Mg4PdAg2 (space group R-3m), neutral magnesium-site vacancy (7-fold site), 28 atoms per supercell by PBEsol -> electronic density of states near the Fermi level (within about 0.4 eV) 0.359 states/eV per atom